## clean Mo(110), bis(acetylacetonato)dicarbonylruthenium adsorbed, surface cell area 1.54 nm²
transition-state theory on optB88-vdW//r2SCAN+rVV10 results
remark: not checked against measurements; the adsorbed molecule has a nearly broken bond
Arrhenius activation energy of molecular desorption (250 °C): 4.84 eV
log10 of the rate constant of molecular desorption in s⁻¹ (150 °C): -36.1
log10 of the rate constant of molecular desorption in s⁻¹ (250 °C): -25.1
log10 of the rate constant of molecular desorption in s⁻¹ (350 °C): -17.6
log10 of the rate constant of molecular desorption in s⁻¹ (450 °C): -12.3

## bare TiN(100), reaction MoOCl4 → MoOCl3* + Cl* at a full inhibitor layer of butanethiol (bound by BuSH → C4H9S* + ½ H2; 5.6 per nm²), less one molecule per cell,, 1.78 nm² cell, gas at 10 Pa
transition-state theory on rev-vdW-DF2//r2SCAN+rVV10 results
remark: not checked against measurements; from a constrained structure, not a true saddle; other bonds change too; the inhibitors move aside, over an unknown barrier; the reference layer relaxed to a lower form; the top may be a constrained point on the way into the layer; with estimated vibrations
log10 of the reverse rate constant in s⁻¹ (400 °C): 7.7

## Ru(0001) + (2×2)-O_hcp at θ = 1/4, reaction HfCl4 → HfCl3* + Cl* at a full inhibitor layer of (dimethylamino)trimethylsilane (bound by SiMe3(NMe2) → SiC3H9* + C2H6N*; 1.1 per nm²), surface cell area 1.76 nm²
optB88-vdW//r2SCAN+rVV10 results
remark: not checked against measurements
transition-state energy (relative to the separated reactants): -1.63 eV
activation barrier (from the adsorbed state): 0.29 eV
shift of the transition-state energy by the inhibitor (inhibited less uninhibited surface, each at its best site): 0.27 eV
reaction energy (from the separated reactants to the adsorbed products): -1.65 eV

## AlN(0001), with NH2 on three in four of the top Al atoms and NH3 on the rest, carrying the product of Mo(C6H6)2 → Mo(C6H6)* + C6H6, H2 adsorbed, surface cell area 1.00 nm²
r2SCAN+rVV10 results
remark: not checked against measurements; the polar slab has an unscreened field; the precursor's own reaction is doubtful
molecular adsorption energy (negative if bound): -0.05 eV

## amorphous Al2O3 with 7.2 OH/nm², reaction O-[C6H12BO2]* + MoO2Cl2 → O-MoOCl2(O[C6H12BO2])* at a full inhibitor layer of pinacolborane (bound by HBpin + H* → BC6H12O2* + H2; 2.7 per nm²), less one molecule per cell,, surface cell area 1.11 nm²
r2SCAN+rVV10 results
remark: not checked against measurements; one patch of a glass that a learned potential made; the slab has a lower form
transition-state energy (relative to the separated reactants): 0.54 eV
activation barrier (from the adsorbed state): 2.02 eV
reaction energy (from the separated reactants to the adsorbed products): -0.43 eV

## amorphous SiO2 with 4.1 OH/nm², MoCl5 adsorbed on a full inhibitor layer of (dimethylamino)dimethyl(3,3,3-trifluoropropyl)silane (bound by SiMe2(C2H4CF3)(NMe2) + H* → SiC5H10F3* + C2H7N; 2.1 per nm²), surface cell area 1.45 nm²
transition-state theory on HSE06-D3(BJ)//r2SCAN+rVV10 results
remark: not checked against measurements; one patch of a glass that a learned potential made; the slab has a lower form; with estimated vibrations
Arrhenius activation energy of molecular desorption (400 °C): 0.54 eV
log10 of the rate constant of molecular desorption in s⁻¹ (250 °C): 11.3
log10 of the rate constant of molecular desorption in s⁻¹ (400 °C): 12.5
log10 of the rate constant of molecular desorption in s⁻¹ (550 °C): 13.2

## amorphous HfO2 with 6.7 OH/nm², reaction Hf(NMe2)4 → HfC8H24N4(H)* (in which the surface's O-H bond parts, with what it took from the surface in brackets; Hf(NMe2)4 = tetrakis(dimethylamido)hafnium) at a full inhibitor layer of octylphosphonic acid (bound by OctPO3H2 + OH* → PC8H17O3* + H* + H2O; 5.0 per nm²), supercell area 1.19 nm², p_gas = 10 Pa
transition-state theory on rev-vdW-DF2//r2SCAN+rVV10 results
remark: not checked against measurements; from a constrained structure, not a true saddle; one patch of a glass that a learned potential made; the final products' energy is unknown; the reference layer relaxed to a lower form; with estimated vibrations
log10 of the net rate per site in s⁻¹, ignoring competing reactions (150 °C): -127.1
log10 of the net rate per site in s⁻¹, ignoring competing reactions (250 °C): -103.9
log10 of the net rate per site in s⁻¹, ignoring competing reactions (350 °C): -88.0

## hydroxylated wurtzite ZnO(0001), with 5.6 bridging OH per nm², reaction O-H* + HfCl4 → O-HfCl3* + HCl at a full inhibitor layer of (dimethylamino)trimethylsilane (bound by SiMe3(NMe2) + H* → SiC3H9* + C2H7N; 2.8 per nm²), less one molecule per cell,, 1.44 nm² cell, gas at 10 Pa
transition-state theory on rev-vdW-DF2//r2SCAN+rVV10 results
remark: not checked against measurements; from a constrained structure, not a true saddle; the polar slab has an unscreened field; the products lie above the transition state; with estimated vibrations
Arrhenius activation energy of the reaction from the adsorbed state (250 °C): 0.80 eV
log10 of the rate constant of the reaction from the adsorbed state in s⁻¹ (250 °C): 5.4
log10 of the reaction probability per collision (250 °C): 0.0

## clean Cu(111), dicarbonyl(cyclopentadienyl)(ethyl)ruthenium adsorbed on a full inhibitor layer of butanethiol (bound by BuSH → C4H9S* + ½ H2; 6.1 per nm²), less one molecule per cell,, supercell area 1.48 nm², p_gas = 10 Pa
transition-state theory on r2SCAN+rVV10 results
remark: not checked against measurements; with estimated vibrations
log10 of the equilibrium fractional coverage by the intact molecule, ignoring reactions (250 °C): -9.8

## β-Si3N4(0001) surface with 6.0 Cl atoms and 6.0 NH groups per nm², reaction Cl* + HfCp(NMe2)3 → NMe2* + Hf(C5H5)Cl(NMe2)2 (HfCp(NMe2)3 = (cyclopentadienyl)tris(dimethylamido)hafnium), supercell area 1.50 nm², p_gas = 10 Pa
transition-state theory on HSE06-D3(BJ)//r2SCAN+rVV10 results
remark: r2SCAN+rVV10 missed its lab check on sticking probabilities
Arrhenius activation energy of the reaction from the adsorbed state (250 °C): 2.79 eV
log10 of the rate constant of the reaction from the adsorbed state in s⁻¹ (250 °C): -18.3
log10 of the reverse rate constant in s⁻¹ (250 °C): -23.5
log10 of the reaction probability per collision (250 °C): -31.4

## distorted bare cubic TaN(100) surface, reaction HfCp2Cl2 → Hf(C5H5)Cl2* + C5H5* (HfCp2Cl2 = dichlorobis(cyclopentadienyl)hafnium), surface cell area 1.54 nm²
rev-vdW-DF2//r2SCAN+rVV10 results
remark: not checked against measurements; a structure isn't fully relaxed; its electronic state is in doubt; the ideal slab's distortion is peculiar to this cell
reaction energy (from the separated reactants to the adsorbed products, with the surface annealed): -2.50 eV

## clean Co(0001), reaction C4H10O3P* → C4H10O2P* + O* at a full inhibitor layer of butylphosphonic acid (bound by BuPO3H2 → PC4H10O3* + ½ H2; 5.4 per nm²), surface cell area 1.47 nm²
transition-state theory on rev-vdW-DF2//r2SCAN+rVV10 results
remark: r2SCAN+rVV10 missed its lab check on layers' densities and losses; faster ways of decomposing weren't searched; the product can fall back, so it assumes a further step that takes 1 s; the products may lie far above their lowest places; with estimated vibrations
log10 of the net rate per site in s⁻¹, ignoring competing reactions (150 °C): -16.0
log10 of the net rate per site in s⁻¹, ignoring competing reactions (250 °C): -13.0
log10 of the net rate per site in s⁻¹, ignoring competing reactions (350 °C): -10.9
log10 of the net rate per site in s⁻¹, ignoring competing reactions (450 °C): -9.4

## 2×1 reconstruction of Si(100) with one NH2 and one H coadsorbed on each dimer and NH2 at the same end of every dimer in a row, reaction MoOCl4 → MoCl4* + O*, surface cell area 1.18 nm²
HSE06-D3(BJ)//r2SCAN+rVV10 results
remark: not checked against measurements
reaction energy (from the separated reactants to the adsorbed products, with the surface annealed): -3.67 eV

## clean W(110), reaction C4H11O3Si* + H2O → Si(nBu)(OH)3 + OH* at a full inhibitor layer of butyltrihydroxysilane (bound by Si(nBu)(OH)3 → SiC4H11O3* + ½ H2; 5.4 per nm²), surface cell area 1.48 nm²
r2SCAN+rVV10 results
remark: this method missed its lab check on layers' densities and losses; other bonds change too
reaction energy (from the separated reactants to the separated products): 2.18 eV

## bare NiSi(010), in the setting Pnma, whose b is the shortest axis, reaction Ru(tmm)(CO)3 → Ru(tmm)(CO)2* + CO* (Ru(tmm)(CO)3 = tricarbonyl(trimethylenemethane)ruthenium) at a full inhibitor layer of butanethiol (bound by BuSH → C4H9S* + H*; 4.4 per nm²), 1.13 nm² cell, gas at 10 Pa
transition-state theory on r2SCAN+rVV10 results
remark: not checked against measurements; the slab has a lower form; with estimated vibrations
log10 of the prefactor of the reaction from the adsorbed state in s⁻¹ (250 °C): 10.9
log10 of the rate constant of the reaction from the adsorbed state in s⁻¹ (250 °C): -10.3

## model native oxide of Mo: a-MoO3, 4.1 OH nm⁻², reaction O-H* + Ru(EtCp)2 → O-Ru(EtCp)* + EtCpH (Ru(EtCp)2 = bis(ethylcyclopentadienyl)ruthenium) at a full inhibitor layer of ethanol (bound by EtOH + OH* → C2H5O* + H2O; 3.4 per nm²), less one molecule per cell,, supercell area 1.46 nm², p_gas = 10 Pa
transition-state theory on optB88-vdW//r2SCAN+rVV10 results
remark: not checked against measurements; from a constrained structure, not a true saddle; one patch of a glass that a learned potential made; the adsorbed precursor is ionized, so this holds only at about one per cell; with estimated vibrations
log10 of the rate constant of the reaction from the adsorbed state in s⁻¹ (250 °C): -1.1

## bare Ru(0001) vs. amorphous Si3N4, NH2 and NH densities 4.3 and 4.3 nm⁻², initial uptake of tris(acetylacetonato)iridium with no inhibitor, partial pressure of the precursor: 10 Pa
transition-state theory on r2SCAN+rVV10 (no better than guessing on published processes) results
remark: this method missed its lab check on sticking probabilities; first steps on ideal surfaces, not a film's selectivity; one patch of a glass that a learned potential made; the slab has a lower form; this approach missed its lab check on selectivity; uptake on Ru(0001) may be too high
log10 of the uptake rate on Ru(0001) over that on Si3N4 (150 °C): 16.5
log10 of the uptake rate on Ru(0001) over that on Si3N4 (250 °C): 14.7
log10 of the uptake rate on Ru(0001) over that on Si3N4 (350 °C): 13.5

## NiAl(110) (clean surface), reaction Hf(OtBu)4 → Hf(OtBu)3* + OtBu* (Hf(OtBu)4 = tetrakis(tert-butoxo)hafnium), surface cell area 0.92 nm²
r2SCAN+rVV10 results
remark: crowded by its periodic images; the saddle may be that of another motion
Hf-O distance at the transition state (a bond that the reaction breaks): 3.71 Å
lower bound on the transition state's imaginary frequency: 71 cm-1

## clean Rh(111), reaction Hf(NMe2)4 → C8H23HfN4* + H* (by C-H scission; Hf(NMe2)4 = tetrakis(dimethylamido)hafnium) at a full inhibitor layer of aniline (bound by aniline → C6H6N* + ½ H2; 3.0 per nm²), supercell area 0.99 nm², p_gas = 10 Pa
transition-state theory on optB88-vdW//r2SCAN+rVV10 results
remark: not checked against measurements; a product has no bond to the surface, and might desorb; assumes that the H is carried off; its electronic state is in doubt; r2SCAN+rVV10's magnetism here may be an artefact; with estimated vibrations
log10 of the net rate per site in s⁻¹, ignoring competing reactions (150 °C): -3.9
log10 of the net rate per site in s⁻¹, ignoring competing reactions (250 °C): -4.3
log10 of the net rate per site in s⁻¹, ignoring competing reactions (350 °C): -4.7

## amorphous InGaZnO4 with 6.9 OH/nm², tricarbonyl(trimethylenemethane)ruthenium adsorbed on a full inhibitor layer of aniline (bound by aniline + OH* → C6H6N* + H2O; 4.3 per nm²), surface cell area 1.16 nm²
HSE06-D3(BJ)//r2SCAN+rVV10 results
remark: not checked against measurements; one patch of a glass that a learned potential made; the slab has a lower form
molecular adsorption energy (negative if bound): -0.56 eV

## Ge(100)-(2×1), with one H on each dimer atom, reaction Ge-H* + SiHCl3 → Ge-SiHCl2* + HCl, 1.28 nm² cell
rev-vdW-DF2//r2SCAN+rVV10 results
remark: r2SCAN+rVV10 missed its lab check on barriers
activation barrier (from the adsorbed state): 1.55 eV
transition-state energy (relative to the separated reactants): 1.28 eV